Within r2SCAN+rVV10 with HSE06 band edges, V_F in SrTe2F10 (C2/c) (site 8f at 0.06 0.25 0.55, in the growth that favours it most) (remark: further charges may be stable) is found to have a formation energy with the Fermi level at midgap of 0.92 eV.

Within DD-RSH-CAM, C on N's site in Sr2BN2F (Pnma) (site 4c at 0.15 0.25 0.93) is found to have a (+1/0) donor level above the valence band of 1.40 eV, a (+1/0) donor level below the conduction band of 3.61 eV, a (0/−1) acceptor level above the valence band of 2.53 eV and a (0/−1) acceptor level below the conduction band of 2.48 eV.

The (010) face of AgRu2(P2O7)2 (P-1) (outermost layer PO, subsurface half a plane of O and O) was studied in DFT (r2SCAN), where its E_vac − EF equals 5.06 eV.

Within hybrid DFT (HSE06), N_Te in Sc2GeTe4 (C2/m) (site 4i at 0.12 0 0.46) is found to have a (0/−1) acceptor level above the valence band of 0.00 eV and a (0/−1) acceptor level below the conduction band of 0.80 eV.

The (001) face of Sr2P4O12·6H2O (P-1) (outermost layer H, subsurface O, H, H and O, from the bulk band edges) was studied in DFT (r2SCAN), where its VBM depth below vacuum equals 7.44 eV.

The (100) face of Ba2V2Te2O11 (P21/m) (outermost layer 2 O, subsurface 2 Ba, from the bulk band edges) was studied in DFT (r2SCAN), where its electron affinity equals 2.31 eV.

Within r2SCAN with HSE06 band edges, N_O in inverse spinel zinc orthostannate (Imma) (site 8i at 0.23 0.25 0.0) is found to have a (0/−1) acceptor level above the valence band of 1.55 eV and a (0/−1) acceptor level below the conduction band of 1.26 eV.

Al_Si in Si2(CN2)N2 (Aea2) was studied in r2SCAN with HSE06 band edges (remark: further charges may be stable), where its (0/−1) acceptor level above the valence band equals 1.35 eV and its (0/−1) acceptor level below the conduction band equals 4.42 eV.